AFQMC on cohesion (with the RPA's size correction) run on ScAl(BO3)2 (R-3) finished: cohesive energy from auxiliary-field quantum Monte Carlo = 6.78 eV/atom, relative correlation contribution to the cohesive energy = 28 %
AFQMC on cohesion (with the RPA's size correction) run on BeScON (Pca2_1) finished: cohesive energy from auxiliary-field quantum Monte Carlo = 6.21 eV/atom, relative correlation contribution to the cohesive energy = 31 %
AFQMC on cohesion (with the RPA's size correction) run on yttrium niobate (YNbO4) (I4_1/amd) finished: cohesive energy from auxiliary-field quantum Monte Carlo = 7.07 eV/atom, relative correlation contribution to the cohesive energy = 36 %
AFQMC on cohesion (with the RPA's size correction) run on LiCaCuS2 (P3m1) finished: cohesive energy from auxiliary-field quantum Monte Carlo = 4.08 eV/atom, relative correlation contribution to the cohesive energy = 34 %
AFQMC on cohesion (with the RPA's size correction) run on GaBAs2 (I-42d) finished: cohesive energy from auxiliary-field quantum Monte Carlo = 3.90 eV/atom, relative correlation contribution to the cohesive energy = 46 %
AFQMC on cohesion (with the RPA's size correction) run on MoB2O6 (C2) finished: cohesive energy from auxiliary-field quantum Monte Carlo = 6.08 eV/atom, relative correlation contribution to the cohesive energy = 42 %
AFQMC on cohesion (with the RPA's size correction) run on Be3WN4 (Pmc2_1) finished: cohesive energy from auxiliary-field quantum Monte Carlo = 5.59 eV/atom, relative correlation contribution to the cohesive energy = 45 %
AFQMC on cohesion (with the RPA's size correction) run on YNb3O6 (P-62m) finished: cohesive energy from auxiliary-field quantum Monte Carlo = 7.24 eV/atom, relative correlation contribution to the cohesive energy = 45 %
AFQMC on cohesion (with the RPA's size correction) run on BaMgSbBr (P4/nmm) finished: cohesive energy from auxiliary-field quantum Monte Carlo = 3.39 eV/atom, relative correlation contribution to the cohesive energy = 35 %
AFQMC on cohesion (with the RPA's size correction) run on CaTi(BO3)2 (R-3) finished: cohesive energy from auxiliary-field quantum Monte Carlo = 6.55 eV/atom, relative correlation contribution to the cohesive energy = 31 %
AFQMC on cohesion (with the RPA's size correction) run on Cs2HgS2 (C2/m) finished: cohesive energy from auxiliary-field quantum Monte Carlo = 2.62 eV/atom, relative correlation contribution to the cohesive energy = 45 %
AFQMC on cohesion (with the RPA's size correction) run on CuAuS (Cmcm) finished: cohesive energy from auxiliary-field quantum Monte Carlo = 3.48 eV/atom, relative correlation contribution to the cohesive energy = 56 %